Formula & Symmetry & System & Functional & Remark & N↑ − N↓ in the atom's Voronoi cell [electrons] \\
\hline
4H-SiC & P63mc & vacancy of C next to a vacancy of Si, 4H polytype, charge 0, spin 1, on the hexagonal site of Si and the quasi-cubic site of C, about Cs symmetry, nucleus: Si with 4 C at 1.83 to 1.90 Å, 1.83 Å from the atom with the most spin & PBEsol on HSE06 geometries & the ground state is unsure & 0.019 \\